First-principles data

With DFT (PBEsol), we obtain for As substituting for S (site 3 of 4) in RbNbS3 (Cm) (1 in 18) (remark: doubtful: the result may have an error that comes from the set-up or the analysis) an average distance from the dopant site to its 2 nearest neighbors of 2.668 Å.

With HISS+SOC, we obtain for LaRuCoB2 (I-4m2) a calculated electronic band gap of 0.00 eV.

With mBEEF, we obtain for MgSc2B6 (P6/mmm) a calculated electronic band gap of 0.00 eV.

With mBEEF, we obtain for Al-site Ni in alumina (Al2O3) (Pbcn) (substitution level 1/16) a calculated max. energy gap near EF of 3.449 eV and a calculated gap between the highest occupied and lowest unoccupied levels of 0.953 eV. In the lab, undoped Al2O3 (phase not stated) shows a band gap of 8.7 eV (approximate value).

With PET-OMat-S (machine-learned potential), we obtain for Cr-site W in chrome carbide (Cr3C2) (R-3c) (substitution level 1/24) a ΔE_sub of 0.32 eV.

With DFT (r2SCAN), we obtain for W substituting for Pd in delta-Pd2Al3 (P-3m1) (1 in 18) a N(E) within ~0.4 eV of EF of 0.308 states/eV per atom.

Calculations on Mn-site vanadium (4-fold site) in Mn2PdNiSb2 (R3m) (+2% biaxial strain in the (0001) plane (cubic {111}), 25% V substitution) with DFT (PBEsol) yield an a of 4.294 Å, a c-axis lattice parameter of 20.43 Å, an average distance from the dopant site to its 4 nearest neighbors of 2.581 Å and a per-atom volume change ΔV/V0 of 0.028 %.

With DFT (PBEsol), we obtain for the (100) surface of TaRuO4 (I41md) (10.2 Å film) (remark: doubtful) an E_surf of 1.31 J m⁻².

Calculations on an In3Ga2As2Sb3(100) slab (I-4m2) (4.4 Å slab) with hybrid DFT (HSE06) (remark: doubtful: it includes the strain energy of another functional's geometry) yield an E_surf of 0.38 J m⁻².

With hybrid DFT (HSE06), we obtain for S-site Cl in Cu2ZnSiS2Se2 (C2) (10% Cl doping) (remark: doubtful) a calculated max. energy gap near EF of 1.103 eV.

With mBEEF, we obtain for CsRbSr2Cl6 (Cmmm) (remark: doubtful) a directionally averaged hole effective mass (harmonic mean) of 2.024 m_0.

With DFT (PBEsol), we obtain for Co-site Al in a sheet of CoPtSe4 (substitution level 1/6) a N(E) within ~0.4 eV of EF of 0.719 states/eV per atom.

Calculations on Nb2MnRu3 (P4/mmm) with DFT (r2SCAN) yield a calculated electronic band gap of 0.00 eV.

Calculations on Zr6CoIn2 (P-62m) with PET-OMat-S (machine-learned potential) yield a cell volume per atom of 21.6 Å^3/atom.

With hybrid DFT (HSE06), we obtain for a neutral Zn-on-Ca antisite defect in CaZnSbH (P3m1) (36-atom simulation cell) a calculated max. energy gap near EF of 0.884 eV and a calculated gap between the highest occupied and lowest unoccupied levels of 0.884 eV.

With DFT (r2SCAN), we obtain for a neutral Ag vacancy (site 1 of 3) in Ba5Ag3 (Fmmm) (32-atom cell, Ba-rich) a formation energy E_f of 0.33 eV.

Calculations on a neutral Te-on-Se antisite defect (site 1 of 3) in CdZn6Se3Te4 (R3m) (42-atom cell, μi = μi(pure element)) with rMS-RPBEl (remark: doubtful: it includes the strain energy of another functional's geometry) yield a formation energy E_f of 0.28 eV.

Calculations on Zr2TaSiC4 (P3m1) with PET-MAD-S 1.6 (machine-learned potential) yield a shear modulus (VRH average) of 74.27 GPa, a VRH-averaged elastic modulus E of 194.7 GPa, a C11 of 276.8 GPa, a C12 of 102.1 GPa, a C13 of 117.0 GPa and a C33 of 321.5 GPa.

With PET-MAD-S 1.6 (machine-learned potential), we obtain for Y4GeBiTe2 (P2/m) a formation enthalpy of -1.42 eV atom⁻¹.

Calculations on a (10-10) slab of cadmium oxide (CdO) (P63/m) (12.3 Å slab) with hybrid DFT (HSE06) yield an E_vac − E_VBM of 6.32 eV.

Calculations on Au substituting for Pd in LuPd2Si2 (I4/mmm) (1 in 10) with HLE17 yield a N(E) within ~0.4 eV of EF of 0.387 states/eV per atom.

Calculations on La3Zn2Ga (P4/mmm) with hybrid DFT (HSE06) yield a N(E) within ~0.4 eV of EF of 0.764 states/eV per atom.

With hybrid DFT (HSE06), we obtain for a neutral Ta vacancy (site 3 of 4) in Ta15Ru (Pm-3m) (32-atom cell, Ru-rich) (remark: doubtful: it includes the strain energy of another functional's geometry) a formation energy E_f of 3.49 eV.

Calculations on a HfAgZn(11-20) slab (P-6m2) (9.0 Å slab) with hybrid DFT (HSE06) (remark: doubtful: it includes the strain energy of another functional's geometry) yield an E_surf of 1.56 J m⁻².